Simulation summary

Within r2SCAN+SOC, tetragonal As4CdWZn2 (space group I-42m, no. 121) (at the lattice parameters of MgZn2WAs4) is found to have a DOS near EF (about ±0.2 eV) of 0.133 states/eV per atom.
trigonal NiSe2 (space group P-3m1, no. 164) (ε_biax = +1.2% in the (0001) plane) was studied in mBEEF, where its DOS near EF (about ±0.2 eV) equals 0.439 states/eV per atom and its mean magnitude of the group velocity on the Fermi surface equals 4.749 10⁵ m/s.
Within HSE12s+SOC, orthorhombic C4TaWZr2 (space group Pmm2, no. 25) is found to have a DOS near EF (about ±0.2 eV) of 0.476 states/eV per atom.
Within MS0, cubic NbW (space group Fd-3m, no. 227) is found to have a DOS near EF (about ±0.2 eV) of 0.632 states/eV per atom and a mean magnitude of the group velocity on the Fermi surface of 7.473 10⁵ m/s.
Within SCAN+rVV10, tetragonal HfRu2Sb2Zr (space group P-4m2, no. 115) is found to have a DOS near EF (about ±0.2 eV) of 1.220 states/eV per atom.
TaTiN2 (space group Pmc21) was studied in HSE, where its DOS near EF (about ±0.2 eV) equals 0.277 states/eV per atom.
trigonal Cu2Ga2ScY (space group P-3m1, no. 164) (external pressure of 3 GPa) was studied in HSEsol, where its DOS near EF (about ±0.2 eV) equals 0.309 states/eV per atom.
cubic InLaSnY (space group F-43m, no. 216) was studied in r²SCAN, where its DOS near EF (about ±0.2 eV) equals 0.781 states/eV per atom, its mean magnitude of the group velocity on the Fermi surface equals 4.293 10⁵ m/s, its Drude plasma energy ħω_p averaged over directions equals 4.305 eV and its directionally averaged resistivity–mean free path product equals 18.00 10⁻¹⁶ Ω m².
Within DFT-LDA, NiPSe (space group P3m1) (on the lattice of NiPTe) is found to have a DOS near EF (about ±0.2 eV) of 0.355 states/eV per atom and a mean magnitude of the group velocity on the Fermi surface of 6.288 10⁵ m/s.
Within PBEsol+SOC, PdFeOTe (space group P4/nmm) (at 1.5 GPa) is found to have a DOS near EF (about ±0.2 eV) of 0.796 states/eV per atom, a max. atomic spin moment ms of 2.782 μ_B and a magnitude of the largest atomic orbital magnetic moment of 0.032 μ_B.
rhombohedral Al4FeGe2La (space group R-3m, no. 166) was studied in GGA-PBEsol, where its DOS near EF (about ±0.2 eV) equals 0.550 states/eV per atom, its Voigt–Reuss–Hill shear modulus equals 47.67 GPa, its E_VRH equals 121.4 GPa, its single-crystal elastic constant C11 equals 151.4 GPa, its single-crystal elastic constant C12 equals 58.33 GPa and its single-crystal elastic constant C13 equals 57.94 GPa.
Within mBEEF, trigonal Hf2Se2Te4Zr (space group P3m1, no. 156) (uniaxial ε_[11-20] = +1.6%, ε⊥ = 0) is found to have a DOS near EF (about ±0.2 eV) of 0.143 states/eV per atom.